Simulation summary

DFT-PBEsol predicts that Mg3ZrTa2Zn3Sn3 in P-1 has a mean distance from Ta to its 12 nearest neighbours of 2.943 Å.

vdW-DF2 gives neutral Ca on the La site in Ba-Ca-La-Ni compound BaCa2LaNi in P4/mmm (30-atom cell) a density of states within about 0.4 eV of the Fermi level of 1.018 states/eV per atom.